| Crystal | Symmetry | Case | Functional | Remark | Result | observed |
|---|---|---|---|---|---|---|
| Sc4InGaON5 | No. 1 | near pair | HSE06 | doubtful: it includes the strain energy of another functional's geometry | E(pair) − E(isolated defects) 0.423 eV | - |
| thortveitite-type In2Ge2O7 | C2/m | Ta substituting for In, 16.7% Ta | SCAN | - | computed largest energy gap near the Fermi level 2.486 eV; computed occupied-unoccupied gap 0.000 eV | undoped In2Ge2O7 (C2/m): band gap 4.43 eV |
| WCu4 | No. 6 | neutral copper-site vacancy (next to 8 Cu and 2 W), 30-atom supercell, Cu-rich conditions | PBEsol | - | energy of formation 0.4 eV | - |
| Bi2Sb4SeTe8 | No. 8 | isolated sheet, 1-layer | rVV10 | - | computed E_g 0.7 eV | - |
| Sr2Ag2NiO2Se2 | No. 139 | - | PBEsol+SOC | - | computed E_g 0.0 eV | - |
| V3WMn4 | No. 47 | rhenium incorporated on the manganese sublattice (next to 6 Mn, 6 V and 2 W), 1 out of 16 | HSE06 | - | near-Fermi-level density of states (DOS, window half-width ≈ 0.4 eV) 0.364 states/eV per atom | - |
| LaPd4Sn6(001) surface | No. 121 | film 15.0 angstroms in thickness | HISS | doubtful: it includes the strain energy of another functional's geometry | surface energy σ 0.6 J m-2 | - |
| Mo5Ag2 | No. 139 | neutral antisite molybdenum on the silver sublattice, calculated in a cell of 35 atoms | r2SCAN | - | near-Fermi-level density of states (DOS, window half-width ≈ 0.4 eV) 0.717 states/eV per atom | - |
| CaWO4 (calcium tungstate) | No. 13 | (010) surface plane, film 11.5 angstroms in thickness | HSE06 | - | computed E_g 5.4 eV | - |
| Y6PdBi2 | No. 157 | neutral bismuth-site vacancy, calculated in a cell of 27 atoms | r2SCAN+rVV10+SOC | - | near-Fermi-level density of states (DOS, window half-width ≈ 0.4 eV) 1.187 states/eV per atom | - |
| Hf2Zr3Se7Te3 | No. 1 | - | r2SCAN+D3(BJ) | - | a-axis lattice constant 3.835 Å; lattice constant b 9.273 Å; lattice constant c 11.96 Å | - |
| LaPtGe2 | No. 11 | - | PBEsol | - | near-Fermi-level density of states (DOS, window half-width ≈ 0.4 eV) 0.388 states/eV per atom | - |